Relaxed structures from a DFT study of Ni at the coincidence interface of Ir(111) with Si-terminated 3C-SiC(111)

They can include metastable forms and reference structures, such as a clean host or a free molecule. Learned potentials proposed many of the starting structures, and made any amorphous part.

A periodic cell (C36Ir71NiSi36, net moment 0.2 μB), relaxed in r2SCAN with the first 30 atoms held:
144
Lattice="8.1561 4.7089 0 -8.1561 4.7089 0 0 0 23.4848" pbc="T T T"
Si -2.705 1.571 20.454
Si -0.006 3.128 20.454
Si -2.704 4.687 20.454
Si 2.733 4.686 20.454
Si -5.423 6.28 20.454
Si 0.014 6.28 20.454
Si -2.725 7.837 20.454
Si 2.712 7.837 20.454
Si 0.015 9.395 20.454
C -1.805 3.129 20.968
C 3.632 3.129 20.968
C 0.914 7.838 20.968
C 0.914 1.559 21.086
C -4.524 4.698 21.055
C 0.914 4.698 21.055
C 6.351 4.698 21.055
C -1.805 6.268 21.086
C 3.632 6.268 21.086
Ir -0.452 0.756 23.014
Ir -4.537 3.143 23.014
Ir 0.901 3.143 23.014
Ir -5.864 5.487 23.014
Ir -3.17 5.465 23.014
Ir -0.427 5.487 23.014
Ir 2.267 5.465 23.014
Ir 5.011 5.487 23.014
Ir -1.818 7.852 23.014
Ir -1.805 3.129 23.057
Ir 3.632 3.129 23.057
Ir 0.914 7.838 23.057
Ir -3.171 2.335 1.746
Ir -0.434 2.342 1.748
Ir 2.267 2.335 1.747
Ir -7.249 4.71 1.747
Ir -4.526 4.698 1.679
Ir -1.812 4.709 1.747
Ir 0.912 4.697 1.679
Ir 3.627 4.71 1.747
Ir 6.35 4.697 1.679
Ir -0.451 7.044 1.746
Ir -3.153 7.051 1.748
Ir 2.284 7.05 1.748
Ir -1.803 1.555 3.938
Ir -5.88 3.919 3.937
Ir -3.163 3.911 3.948
Ir -0.443 3.92 3.937
Ir 2.268 3.914 3.938
Ir 4.989 3.916 3.947
Ir -4.519 6.264 3.939
Ir 0.916 6.27 3.948
Ir -0.451 8.621 3.939
Ir 0.914 1.559 3.971
Ir -1.805 6.268 3.97
Ir 3.632 6.268 3.969
Ir -0.453 0.782 6.162
Ir -4.514 3.13 6.164
Ir -1.804 3.13 6.2
Ir 0.926 3.133 6.161
Ir 3.636 3.132 6.2
Ir -5.883 5.474 6.162
Ir -3.171 5.495 6.166
Ir -0.449 5.474 6.165
Ir 2.27 5.489 6.165
Ir 4.991 5.478 6.165
Ir -1.79 7.838 6.165
Ir 0.916 7.838 6.2
Ir -3.17 2.347 8.394
Ir -0.433 2.335 8.38
Ir 2.262 2.34 8.38
Ir -7.237 4.713 8.38
Ir -4.528 4.706 8.382
Ir -1.797 4.704 8.395
Ir 0.914 4.692 8.382
Ir 3.639 4.706 8.393
Ir 6.362 4.703 8.382
Ir -3.162 7.047 8.396
Ir 2.278 7.046 8.393
Ir -0.449 7.057 8.395
Ni 0.916 1.561 10.517
Ir -1.848 1.56 10.595
Ir -0.392 3.83 10.595
Ir -5.857 3.875 10.595
Ir 5.023 3.865 10.605
Ir -3.137 3.968 10.607
Ir 2.293 3.954 10.596
Ir -4.621 6.265 10.595
Ir -1.803 6.27 10.599
Ir 0.856 6.268 10.607
Ir 3.635 6.267 10.604
Ir -0.399 8.709 10.595
Si -2.63 1.558 12.886
Si -5.469 3.2 12.886
Si -0.02 3.181 12.88
Si 5.408 3.198 12.891
Si -2.752 4.633 12.892
Si 2.685 4.63 12.886
Si -5.371 6.267 12.879
Si 0.086 6.266 12.891
Si -0.023 9.358 12.879
C 0.914 1.56 13.433
C -1.805 6.269 13.409
C 3.633 6.268 13.403
C -1.802 3.13 13.589
C 3.632 3.127 13.589
C -4.526 4.701 13.595
C 0.913 4.696 13.595
C 6.354 4.699 13.595
C 0.912 7.84 13.589
Si 0.914 1.559 15.387
Si -1.804 3.128 15.446
Si 3.631 3.129 15.446
Si -1.805 6.268 15.393
Si 3.633 6.268 15.391
Si 0.915 7.84 15.446
Si -4.526 4.699 15.452
Si 0.915 4.697 15.452
Si 6.353 4.7 15.451
C -3.62 3.12 16.046
C -0.905 4.705 16.047
C 4.532 4.705 16.046
C -3.609 6.271 16.047
C 1.829 6.271 16.046
C -0.901 7.829 16.047
C -0.891 1.562 16.05
C 1.818 3.12 16.05
C -6.343 4.704 16.051
Si -0.893 1.561 17.937
Si -3.62 3.122 17.937
Si 1.819 3.123 17.937
Si -6.341 4.703 17.937
Si -0.903 4.703 17.937
Si 4.534 4.704 17.937
Si -3.611 6.27 17.937
Si 1.827 6.27 17.937
Si -0.901 7.832 17.937
C -5.42 3.13 18.554
C 0.017 3.13 18.554
C -2.717 4.706 18.553
C 2.72 4.706 18.554
C -5.433 6.259 18.554
C 0.004 6.259 18.553
C 5.441 6.259 18.554
C -2.702 7.839 18.553
C 0.001 9.415 18.554

A periodic cell (C36Ir71NiSi36, net moment 0.8 μB), relaxed in r2SCAN with the first 30 atoms held:
144
Lattice="8.1561 4.7089 0 -8.1561 4.7089 0 0 0 23.4848" pbc="T T T"
Si -2.705 1.571 20.454
Si -0.006 3.128 20.454
Si -2.704 4.687 20.454
Si 2.733 4.686 20.454
Si -5.423 6.28 20.454
Si 0.014 6.28 20.454
Si -2.725 7.837 20.454
Si 2.712 7.837 20.454
Si 0.015 9.395 20.454
C -1.805 3.129 20.968
C 3.632 3.129 20.968
C 0.914 7.838 20.968
C 0.914 1.559 21.086
C -4.524 4.698 21.055
C 0.914 4.698 21.055
C 6.351 4.698 21.055
C -1.805 6.268 21.086
C 3.632 6.268 21.086
Ir -0.452 0.756 23.014
Ir -4.537 3.143 23.014
Ir 0.901 3.143 23.014
Ir -5.864 5.487 23.014
Ir -3.17 5.465 23.014
Ir -0.427 5.487 23.014
Ir 2.267 5.465 23.014
Ir 5.011 5.487 23.014
Ir -1.818 7.852 23.014
Ir -1.805 3.129 23.057
Ir 3.632 3.129 23.057
Ir 0.914 7.838 23.057
Ir -0.436 2.34 1.748
Ir 2.268 2.333 1.746
Ir -4.526 4.697 1.679
Ir -1.813 4.71 1.746
Ir 0.912 4.697 1.681
Ir 3.627 4.71 1.747
Ir 6.349 4.697 1.678
Ir -0.452 7.045 1.746
Ir 2.285 7.052 1.747
Ir -3.174 2.333 1.753
Ir -7.249 4.714 1.754
Ir -3.15 7.049 1.755
Ir -1.8 1.556 3.942
Ir -5.879 3.916 3.941
Ir -3.167 3.916 3.942
Ir -0.442 3.918 3.94
Ir 2.269 3.915 3.941
Ir 4.993 3.92 3.941
Ir -4.523 6.265 3.942
Ir 0.916 6.264 3.941
Ir -0.45 8.622 3.941
Ir 0.913 1.565 3.979
Ir -1.8 6.265 3.979
Ir 3.627 6.265 3.978
Ir -0.449 0.782 6.168
Ir -4.511 3.128 6.168
Ir -1.797 3.133 6.204
Ir 0.924 3.137 6.17
Ir 3.628 3.135 6.204
Ir -5.888 5.475 6.167
Ir -3.169 5.495 6.168
Ir -0.442 5.474 6.171
Ir 2.262 5.488 6.171
Ir 4.99 5.478 6.168
Ir -1.796 7.838 6.168
Ir 0.914 7.832 6.204
Ni 0.916 4.7 8.345
Ir -3.17 2.345 8.388
Ir -0.43 2.359 8.388
Ir 2.26 2.359 8.384
Ir -7.238 4.707 8.387
Ir -4.521 4.7 8.374
Ir -1.783 4.707 8.382
Ir 3.616 4.705 8.389
Ir 6.353 4.7 8.372
Ir -3.158 7.048 8.387
Ir -0.439 7.036 8.39
Ir 2.271 7.035 8.383
Ir -1.858 1.557 10.599
Ir 0.914 1.566 10.58
Ir -5.857 3.874 10.599
Ir -0.379 3.888 10.581
Ir 5.023 3.868 10.599
Ir -3.141 3.958 10.599
Ir 2.263 3.986 10.58
Ir 0.86 6.224 10.581
Ir -4.57 6.267 10.599
Ir -1.798 6.267 10.58
Ir 3.629 6.266 10.581
Ir -0.42 8.673 10.599
Si -2.635 1.557 12.88
Si -5.463 3.196 12.88
Si -0.029 3.191 12.874
Si 5.41 3.195 12.88
Si -2.752 4.635 12.88
Si 2.691 4.635 12.874
Si -5.354 6.264 12.879
Si 0.081 6.269 12.874
Si -0.031 9.343 12.88
C 0.914 1.558 13.408
C -1.805 6.269 13.408
C 3.634 6.269 13.408
C -1.802 3.13 13.579
C 3.631 3.13 13.578
C -4.523 4.698 13.594
C 0.914 4.698 13.585
C 6.352 4.698 13.592
C 0.914 7.835 13.579
Si 0.914 1.559 15.388
Si -1.803 3.129 15.44
Si 3.632 3.13 15.439
Si -4.523 4.698 15.449
Si 0.914 4.698 15.445
Si 6.351 4.698 15.448
Si -1.805 6.268 15.388
Si 3.633 6.268 15.388
Si 0.914 7.836 15.439
C -0.89 1.562 16.043
C -3.618 3.12 16.043
C 1.818 3.12 16.042
C -6.343 4.703 16.043
C -0.905 4.705 16.043
C 4.532 4.704 16.043
C -3.609 6.272 16.043
C 1.829 6.27 16.042
C -0.9 7.829 16.043
Si -0.893 1.561 17.935
Si -3.619 3.122 17.935
Si 1.818 3.123 17.935
Si -6.341 4.703 17.935
Si -0.903 4.703 17.935
Si 4.534 4.703 17.935
Si -3.611 6.27 17.935
Si 1.826 6.269 17.935
Si -0.9 7.831 17.935
C -5.421 3.13 18.55
C 0.017 3.13 18.551
C -2.717 4.706 18.55
C 2.72 4.706 18.551
C -5.433 6.259 18.55
C 0.004 6.259 18.551
C 5.441 6.259 18.551
C -2.702 7.839 18.551
C 0.002 9.415 18.551

A periodic cell (C36Ir71NiSi36, net moment 1.3 μB), relaxed in r2SCAN with the first 30 atoms held:
144
Lattice="8.1561 4.7089 0 -8.1561 4.7089 0 0 0 23.4848" pbc="T T T"
Si -2.705 1.571 20.454
Si -0.006 3.128 20.454
Si -2.704 4.687 20.454
Si 2.733 4.686 20.454
Si -5.423 6.28 20.454
Si 0.014 6.28 20.454
Si -2.725 7.837 20.454
Si 2.712 7.837 20.454
Si 0.015 9.395 20.454
C -1.805 3.129 20.968
C 3.632 3.129 20.968
C 0.914 7.838 20.968
C 0.914 1.559 21.086
C -4.524 4.698 21.055
C 0.914 4.698 21.055
C 6.351 4.698 21.055
C -1.805 6.268 21.086
C 3.632 6.268 21.086
Ir -0.452 0.756 23.014
Ir -4.537 3.143 23.014
Ir 0.901 3.143 23.014
Ir -5.864 5.487 23.014
Ir -3.17 5.465 23.014
Ir -0.427 5.487 23.014
Ir 2.267 5.465 23.014
Ir 5.011 5.487 23.014
Ir -1.818 7.852 23.014
Ir -1.805 3.129 23.057
Ir 3.632 3.129 23.057
Ir 0.914 7.838 23.057
Ir -3.171 2.336 1.745
Ir -0.434 2.341 1.746
Ir -7.249 4.71 1.746
Ir -4.527 4.696 1.678
Ir -1.812 4.711 1.748
Ir 0.913 4.697 1.678
Ir 3.626 4.711 1.747
Ir 6.349 4.701 1.686
Ir -0.451 7.045 1.745
Ir -3.153 7.052 1.746
Ir 2.271 2.334 1.753
Ir 2.279 7.049 1.756
Ir -1.802 1.563 3.95
Ir -5.878 3.922 3.938
Ir -3.166 3.916 3.941
Ir -0.444 3.92 3.937
Ir 2.268 3.917 3.941
Ir 4.994 3.917 3.939
Ir -4.519 6.267 3.946
Ir 0.913 6.266 3.948
Ir -0.448 8.624 3.942
Ir 0.911 1.561 3.972
Ir -1.806 6.268 3.969
Ir 3.635 6.27 3.973
Ir -0.456 0.784 6.17
Ir -4.505 3.136 6.168
Ir -1.802 3.141 6.207
Ir 0.918 3.136 6.168
Ir 3.631 3.13 6.2
Ir -5.883 5.479 6.167
Ir -3.162 5.489 6.173
Ir -0.451 5.474 6.165
Ir 2.265 5.495 6.17
Ir 4.994 5.474 6.167
Ir -1.792 7.833 6.167
Ir 0.92 7.841 6.201
Ir 2.265 2.342 8.388
Ir -3.163 2.356 8.384
Ir -0.445 2.353 8.388
Ir -7.237 4.71 8.384
Ir -4.503 4.699 8.378
Ni -1.796 4.709 8.359
Ir 0.902 4.7 8.376
Ir 3.641 4.707 8.384
Ir 6.355 4.699 8.377
Ir -3.15 7.035 8.383
Ir -0.457 7.038 8.383
Ir 2.282 7.046 8.388
Ir -1.796 6.246 10.53
Ir -1.856 1.568 10.594
Ir 0.92 1.568 10.59
Ir -5.855 3.869 10.599
Ir -0.456 3.893 10.598
Ir 5.024 3.869 10.6
Ir -3.105 3.978 10.584
Ir 2.303 3.957 10.598
Ir -4.563 6.264 10.593
Ir 0.856 6.269 10.593
Ir 3.634 6.273 10.584
Ir -0.419 8.671 10.6
Si -2.635 1.554 12.88
Si -5.468 3.193 12.881
Si -0.028 3.192 12.874
Si 5.412 3.187 12.881
Si -2.753 4.634 12.881
Si 2.688 4.631 12.88
Si -5.35 6.264 12.877
Si 0.076 6.266 12.882
Si -0.033 9.34 12.882
C 0.914 1.558 13.4
C -1.807 6.265 13.42
C 3.632 6.266 13.405
C -1.805 3.127 13.583
C 3.633 3.126 13.585
C -4.525 4.695 13.591
C 0.912 4.695 13.585
C 6.351 4.696 13.591
C 0.913 7.835 13.586
Si 0.914 1.558 15.388
Si -1.804 3.127 15.443
Si 3.633 3.126 15.443
Si -4.524 4.697 15.448
Si 0.912 4.695 15.446
Si 6.351 4.696 15.449
Si -1.806 6.266 15.39
Si 3.632 6.267 15.387
Si 0.912 7.836 15.444
C -0.89 1.56 16.044
C -3.619 3.118 16.043
C 1.817 3.119 16.043
C -6.343 4.704 16.043
C -0.905 4.702 16.046
C 4.532 4.703 16.044
C -3.61 6.269 16.046
C 1.828 6.268 16.042
C -0.901 7.828 16.047
Si -0.892 1.56 17.936
Si -3.619 3.121 17.935
Si 1.818 3.121 17.936
Si -6.341 4.703 17.935
Si -0.903 4.702 17.936
Si 4.534 4.702 17.936
Si -3.612 6.269 17.936
Si 1.826 6.268 17.935
Si -0.901 7.831 17.937
C 0.017 3.129 18.552
C -2.718 4.705 18.552
C 2.72 4.705 18.551
C -5.434 6.258 18.552
C 0.004 6.258 18.552
C 5.441 6.258 18.551
C -2.703 7.838 18.552
C 2.735 7.838 18.55
C 0.001 9.414 18.552

A periodic cell (C36Ir71NiSi36), relaxed in r2SCAN with the first 30 atoms held:
144
Lattice="8.1561 4.7089 0 -8.1561 4.7089 0 0 0 23.4848" pbc="T T T"
Si -2.705 1.571 20.454
Si -0.006 3.128 20.454
Si -2.704 4.687 20.454
Si 2.733 4.686 20.454
Si -5.423 6.28 20.454
Si 0.014 6.28 20.454
Si -2.725 7.837 20.454
Si 2.712 7.837 20.454
Si 0.015 9.395 20.454
C -1.805 3.129 20.968
C 3.632 3.129 20.968
C 0.914 7.838 20.968
C 0.914 1.559 21.086
C -4.524 4.698 21.055
C 0.914 4.698 21.055
C 6.351 4.698 21.055
C -1.805 6.268 21.086
C 3.632 6.268 21.086
Ir -0.452 0.756 23.014
Ir -4.537 3.143 23.014
Ir 0.901 3.143 23.014
Ir -5.864 5.487 23.014
Ir -3.17 5.465 23.014
Ir -0.427 5.487 23.014
Ir 2.267 5.465 23.014
Ir 5.011 5.487 23.014
Ir -1.818 7.852 23.014
Ir -1.805 3.129 23.057
Ir 3.632 3.129 23.057
Ir 0.914 7.838 23.057
Ir -3.172 2.338 1.749
Ir -0.437 2.346 1.749
Ir 2.265 2.338 1.748
Ir -7.251 4.713 1.749
Ir -4.527 4.7 1.68
Ir -1.813 4.713 1.749
Ir 0.91 4.701 1.68
Ir 3.624 4.714 1.749
Ir 6.347 4.7 1.681
Ir -0.453 7.048 1.749
Ir -3.155 7.054 1.75
Ir 2.282 7.054 1.751
Ir -1.807 1.563 3.942
Ir -5.884 3.925 3.94
Ir -3.173 3.92 3.944
Ir -0.447 3.925 3.944
Ir 2.266 3.92 3.943
Ir 4.989 3.923 3.942
Ir -4.523 6.271 3.949
Ir 0.913 6.275 3.947
Ir -0.453 8.634 3.95
Ir 0.911 1.566 3.972
Ir -1.809 6.276 3.974
Ir 3.626 6.274 3.979
Ir -0.457 0.793 6.169
Ir -4.516 3.143 6.167
Ir -1.805 3.139 6.209
Ir 0.92 3.141 6.171
Ir 3.628 3.139 6.21
Ir -5.891 5.485 6.169
Ir -3.17 5.498 6.177
Ir -0.453 5.484 6.17
Ir 2.262 5.498 6.171
Ir 4.989 5.484 6.168
Ir -1.799 7.847 6.169
Ir 0.913 7.847 6.208
Ir -3.173 2.361 8.401
Ir -0.438 2.362 8.401
Ir 2.249 2.357 8.405
Ir -7.247 4.723 8.399
Ir -4.533 4.719 8.377
Ir -1.79 4.71 8.408
Ir 0.9 4.71 8.384
Ir 3.632 4.723 8.393
Ir 6.352 4.711 8.375
Ir -3.165 7.058 8.398
Ir -0.459 7.062 8.4
Ir 2.278 7.056 8.391
Ir -1.857 1.575 10.598
Ir 0.868 1.649 10.643
Ir -5.861 3.881 10.606
Ni -0.438 3.889 10.608
Ir 5.013 3.891 10.61
Ir -3.135 3.975 10.592
Ir 2.283 3.967 10.597
Ir -4.594 6.279 10.606
Ir -1.802 6.271 10.603
Ir 0.847 6.272 10.594
Ir 3.621 6.287 10.598
Ir -0.428 8.692 10.606
Si 0.004 3.14 12.843
Si -2.63 1.543 12.874
Si -5.46 3.185 12.882
Si 5.412 3.191 12.882
Si -2.74 4.626 12.872
Si 2.695 4.623 12.874
Si -5.339 6.248 12.887
Si 0.086 6.251 12.871
Si -0.024 9.321 12.886
C 0.933 1.526 13.417
C -1.8 6.26 13.403
C 3.639 6.256 13.407
C -1.78 3.118 13.555
C 3.637 3.119 13.587
C -4.509 4.682 13.594
C 0.912 4.67 13.563
C 6.358 4.69 13.595
C 0.92 7.817 13.587
Si 0.922 1.546 15.394
Si -1.791 3.12 15.427
Si 3.638 3.121 15.444
Si -4.514 4.687 15.448
Si 0.914 4.682 15.433
Si 6.356 4.69 15.45
Si -1.8 6.261 15.386
Si 3.639 6.258 15.385
Si 0.919 7.824 15.443
C -0.883 1.554 16.041
C -3.607 3.109 16.036
C 1.822 3.11 16.041
C -6.335 4.692 16.045
C -0.9 4.696 16.036
C 4.537 4.696 16.045
C -3.603 6.262 16.044
C 1.832 6.255 16.035
C -0.896 7.82 16.044
Si -0.889 1.556 17.935
Si -3.613 3.116 17.931
Si 1.821 3.117 17.935
Si -6.337 4.696 17.936
Si -0.9 4.697 17.932
Si 4.537 4.698 17.936
Si -3.608 6.265 17.935
Si 1.829 6.261 17.931
Si -0.898 7.826 17.936
C 0.019 3.126 18.55
C -2.714 4.701 18.549
C 0.007 6.254 18.549
C 2.739 7.832 18.547
C 0.005 9.41 18.55
C 2.723 4.7 18.55
C -5.431 6.254 18.55
C 5.445 6.254 18.551
C -2.699 7.834 18.551

A slab (C36Ir72NiSi36, net moment 8.7 μB), relaxed in r2SCAN with the first 30 atoms held:
145
Lattice="8.1561 4.7089 0 -8.1561 4.7089 0 0 0 34.1" pbc="T T F"
Si -2.704 1.57 14.015
Si -0.006 3.127 14.015
Si -2.704 4.686 14.015
Si 2.734 4.686 14.015
Si -5.423 6.279 14.015
Si 0.014 6.279 14.015
Si -2.725 7.836 14.015
Si 2.713 7.836 14.015
Si 0.015 9.395 14.015
C -1.805 3.128 14.529
C 3.633 3.128 14.529
C 0.914 7.837 14.529
C 0.914 1.558 14.646
C -4.523 4.697 14.616
C 0.914 4.697 14.616
C 6.351 4.697 14.616
C -1.805 6.267 14.646
C 3.633 6.267 14.646
Ir -0.451 0.755 16.574
Ir -4.536 3.142 16.574
Ir -1.805 3.128 16.617
Ir 0.901 3.142 16.574
Ir 3.633 3.128 16.617
Ir -5.864 5.487 16.574
Ir -3.17 5.464 16.574
Ir -0.426 5.486 16.574
Ir 2.267 5.464 16.574
Ir 5.011 5.486 16.574
Ir 0.914 7.837 16.617
Ir -1.818 7.851 16.574
Ni 0.914 1.558 5.106
Si 0.017 3.112 6.493
Si -8.139 4.714 6.492
Si -2.711 4.699 6.493
Si 2.725 4.696 6.49
Si -5.448 6.267 6.493
Si 0.007 6.267 6.493
Si 5.447 6.267 6.49
Si -2.71 7.836 6.494
Si 2.726 7.838 6.49
C -1.801 3.129 7.071
C 3.632 3.124 7.071
C -4.525 4.701 7.074
C 0.911 4.695 7.074
C 6.355 4.696 7.074
C -1.805 6.267 7.084
C 3.633 6.267 7.081
C 0.911 7.84 7.071
C 0.914 1.558 7.198
Si 0.914 1.558 9.039
Si -1.803 3.127 8.984
Si 3.63 3.127 8.984
Si -4.526 4.699 8.988
Si 0.914 4.695 8.988
Si 6.354 4.699 8.988
Si -1.805 6.267 8.992
Si 3.632 6.267 8.988
Si 0.914 7.839 8.984
C -0.906 1.561 9.611
C -3.614 3.129 9.592
C 1.826 3.133 9.611
C -6.334 4.69 9.611
C -0.899 4.695 9.595
C 4.538 4.694 9.592
C -3.62 6.269 9.595
C 1.818 6.269 9.592
C -0.896 7.838 9.595
Si -0.905 1.56 11.505
Si -3.615 3.128 11.496
Si 1.824 3.132 11.505
Si -6.334 4.692 11.505
Si -0.899 4.695 11.498
Si 4.538 4.696 11.496
Si -3.619 6.269 11.497
Si 1.819 6.269 11.496
Si -0.897 7.838 11.498
C 0.018 3.127 12.107
C -8.153 4.707 12.107
C -2.715 4.707 12.103
C 2.724 4.71 12.107
C -5.436 6.259 12.107
C 0.001 6.259 12.103
C 5.436 6.259 12.107
C -2.701 7.836 12.103
C 2.738 7.833 12.107
Ir -4.526 4.696 18.726
Ir 0.911 4.695 18.727
Ir 6.348 4.695 18.727
Ir -3.174 2.333 18.791
Ir -0.434 2.338 18.792
Ir 2.264 2.333 18.791
Ir -7.248 4.709 18.792
Ir -1.811 4.709 18.791
Ir 3.626 4.709 18.792
Ir -3.153 7.046 18.792
Ir -0.455 7.042 18.791
Ir 2.285 7.046 18.792
Ir -1.805 1.556 20.984
Ir 0.914 1.557 21.019
Ir -5.88 3.913 20.984
Ir -3.164 3.913 20.985
Ir -0.443 3.913 20.984
Ir 2.273 3.913 20.985
Ir 4.994 3.913 20.984
Ir -4.524 6.265 20.984
Ir -1.805 6.266 21.019
Ir 0.914 6.265 20.984
Ir 3.633 6.266 21.019
Ir -0.446 8.622 20.985
Ir -0.447 0.773 23.224
Ir -4.52 3.127 23.223
Ir -1.804 3.127 23.227
Ir 0.917 3.127 23.224
Ir 3.633 3.127 23.227
Ir -5.882 5.48 23.223
Ir -3.165 5.482 23.224
Ir -0.445 5.48 23.223
Ir 2.272 5.482 23.223
Ir 4.992 5.48 23.223
Ir -1.802 7.836 23.223
Ir 0.915 7.836 23.227
Ir -3.163 2.342 25.433
Ir -0.444 2.342 25.433
Ir 2.275 2.341 25.433
Ir -7.241 4.696 25.433
Ir -4.522 4.696 25.428
Ir -1.804 4.696 25.433
Ir 0.915 4.696 25.428
Ir 3.633 4.696 25.433
Ir 6.352 4.696 25.428
Ir -3.163 7.051 25.433
Ir -0.444 7.05 25.433
Ir 2.274 7.051 25.433
Ir -1.804 1.556 27.602
Ir 0.915 1.557 27.604
Ir -5.88 3.912 27.602
Ir -3.163 3.912 27.603
Ir -0.443 3.911 27.602
Ir 2.275 3.913 27.602
Ir 4.995 3.912 27.602
Ir -4.523 6.266 27.603
Ir -1.803 6.266 27.604
Ir 0.914 6.265 27.603
Ir 3.634 6.266 27.604
Ir -0.445 8.622 27.602

A slab (C36Ir72NiSi36, net moment 4.7 μB), relaxed in r2SCAN with the first 30 atoms held:
145
Lattice="8.1561 4.7089 0 -8.1561 4.7089 0 0 0 34.1" pbc="T T F"
Si -2.704 1.57 14.015
Si -0.006 3.127 14.015
Si -2.704 4.686 14.015
Si 2.734 4.686 14.015
Si -5.423 6.279 14.015
Si 0.014 6.279 14.015
Si -2.725 7.836 14.015
Si 2.713 7.836 14.015
Si 0.015 9.395 14.015
C -1.805 3.128 14.529
C 3.633 3.128 14.529
C 0.914 7.837 14.529
C 0.914 1.558 14.646
C -4.523 4.697 14.616
C 0.914 4.697 14.616
C 6.351 4.697 14.616
C -1.805 6.267 14.646
C 3.633 6.267 14.646
Ir -0.451 0.755 16.574
Ir -4.536 3.142 16.574
Ir -1.805 3.128 16.617
Ir 0.901 3.142 16.574
Ir 3.633 3.128 16.617
Ir -5.864 5.487 16.574
Ir -3.17 5.464 16.574
Ir -0.426 5.486 16.574
Ir 2.267 5.464 16.574
Ir 5.011 5.486 16.574
Ir 0.914 7.837 16.617
Ir -1.818 7.851 16.574
Ni -0.927 1.57 4.785
Si -0.061 0.102 6.387
Si -2.605 1.56 6.407
Si -0.06 3.023 6.389
Si -5.409 3.132 6.466
Si 5.449 3.164 6.523
Si -2.699 4.653 6.521
Si 2.749 4.695 6.466
Si -5.454 6.267 6.522
Si 0.013 6.269 6.781
C 0.899 4.676 6.98
C 3.668 6.268 7.013
C 0.897 7.863 6.975
C 3.632 3.127 7.084
C -4.518 4.699 7.079
C -1.802 6.264 7.057
C 0.929 1.56 7.152
C -1.809 3.135 7.168
C 6.342 4.683 7.157
Si 3.652 6.268 8.949
Si 0.91 1.559 9.005
Si -1.806 3.123 9.015
Si 3.632 3.136 8.988
Si -4.521 4.69 8.987
Si 0.909 4.684 8.974
Si 6.348 4.699 9.013
Si -1.806 6.266 9.016
Si 0.909 7.851 8.969
C -0.899 1.558 9.625
C -3.62 3.125 9.603
C 1.822 3.134 9.596
C -6.335 4.69 9.594
C -0.894 4.697 9.606
C 4.532 4.699 9.602
C -3.621 6.27 9.59
C 1.822 6.27 9.551
C -0.891 7.835 9.603
Si -0.9 1.559 11.509
Si -3.62 3.124 11.499
Si 1.82 3.135 11.499
Si -6.338 4.689 11.498
Si -0.894 4.697 11.506
Si 4.534 4.7 11.499
Si -3.618 6.269 11.499
Si 1.821 6.269 11.482
Si -0.892 7.836 11.505
C 0.019 3.128 12.108
C -8.15 4.706 12.108
C -2.715 4.706 12.101
C 2.72 4.711 12.102
C -5.437 6.259 12.095
C 0.007 6.26 12.103
C 5.437 6.259 12.109
C -2.701 7.836 12.101
C 2.734 7.832 12.102
Ir -4.527 4.696 18.726
Ir 0.911 4.696 18.726
Ir 6.348 4.696 18.726
Ir -3.174 2.333 18.791
Ir -0.434 2.338 18.792
Ir 2.263 2.333 18.791
Ir -7.248 4.71 18.792
Ir -1.811 4.71 18.791
Ir 3.626 4.71 18.791
Ir -3.153 7.047 18.792
Ir -0.455 7.042 18.791
Ir 2.284 7.047 18.792
Ir -1.805 1.557 20.984
Ir 0.914 1.558 21.019
Ir -5.88 3.913 20.983
Ir -3.165 3.913 20.985
Ir -0.443 3.913 20.984
Ir 2.273 3.913 20.985
Ir 4.994 3.913 20.983
Ir -4.524 6.266 20.985
Ir -1.805 6.266 21.019
Ir 0.914 6.266 20.984
Ir 3.633 6.266 21.019
Ir -0.446 8.622 20.985
Ir -0.447 0.774 23.223
Ir -4.521 3.128 23.223
Ir -1.805 3.128 23.226
Ir 0.916 3.128 23.223
Ir 3.633 3.128 23.226
Ir -5.883 5.48 23.223
Ir -3.166 5.483 23.223
Ir -0.446 5.48 23.223
Ir 2.272 5.483 23.223
Ir 4.992 5.48 23.223
Ir -1.802 7.837 23.223
Ir 0.914 7.837 23.227
Ir -3.163 2.343 25.433
Ir -0.445 2.343 25.433
Ir 2.274 2.343 25.433
Ir -7.242 4.697 25.433
Ir -4.523 4.697 25.428
Ir -1.804 4.697 25.433
Ir 0.914 4.697 25.428
Ir 3.633 4.697 25.433
Ir 6.352 4.697 25.428
Ir -3.164 7.052 25.433
Ir -0.444 7.052 25.433
Ir 2.274 7.052 25.433
Ir -1.805 1.558 27.603
Ir 0.915 1.558 27.603
Ir -5.881 3.913 27.602
Ir -3.163 3.914 27.602
Ir -0.443 3.913 27.602
Ir 2.274 3.914 27.602
Ir 4.994 3.913 27.602
Ir -4.524 6.266 27.603
Ir -1.804 6.267 27.603
Ir 0.914 6.266 27.603
Ir 3.633 6.268 27.603
Ir -0.445 8.623 27.602
